Simulation summary

## ordered In0.125Al0.875N [#8], Al-site vanadium, ordered alloy, Wyckoff position 4b, coordinated by 4 N at an average distance of 1.90 Å
HSE06 results
nearest-neighbour V–N distance, charge state +2: 1.79 Å
magnitude of the V displacement from its lattice site for defect charge +2: 0.02 Å
nearest-neighbour V–N distance, charge state +1: 1.86 Å
magnitude of the V displacement from its lattice site for defect charge +1: 0.04 Å
nearest-neighbour V–N distance, charge state 0: 1.97 Å
magnitude of the V displacement from its lattice site for defect charge 0: 0.05 Å